First-principles data

With r2SCAN, we obtain for ordered CoIrSb$_2$Te$_{0.5}$Se$_{1.5}$ (space group No. 1) (remark: doubtful) a directionally averaged hole effective mass (harmonic mean) of 0.339 mₑ.
Calculations on SnPbGe$_4$S$_2$Te$_4$ (space group No. 8) with LDA (remark: doubtful) yield a directionally averaged hole effective mass (harmonic mean) of 0.107 mₑ.